Calculated properties

Calculations on Al5P4As in I-4 with r2SCAN yield a harmonic mean of the directional hole effective masses of 0.348 m_e. With PBE, we obtain for Hf3Ni4Ge2Si2 in Immm a ΔH_f of -0.8 eV atom⁻¹.